First-principles data

Crystal; Symmetry; Theory; Heat of formation [eV per atom]
MnGeS3; I-42d; r2SCAN+rVV10; -0.67